r2SCAN+rVV10 run on rhombohedral InSe, Au-for-In substitution (site 2 of 2), 12.5% Au finished: lattice constant a = 4.086 Å, lattice constant c = 24.11 Å, mean distance from the doped site to its 4 nearest neighbours = 2.573 Å, change in volume per atom = -1.297 %